crystal, space group, system, method, remark, relative energy taking the P-6m2 atomic ordering with 30% unlike-species pairs as zero [meV/atom]
hexagonal NbSeTe, P-6m2, "P-6m2 ordering, 5% unlike pairs", PBE+D3(BJ), -, 2.517
Ga2TeSe, P-6m2, P-6m2 order with 5% unlike pairs, PET-OMat-S (machine-learned potential), doubtful: it includes the strain energy of another functional's geometry, 1.140